DFT results

## Ca4Zn3Cu3Al2 (Pm)
hybrid DFT (HSE06) results
remark: doubtful
energy of mixing from Ca2Zn3Al and Ca2Cu3Al in the P63/mmc structure: -1.202 meV/atom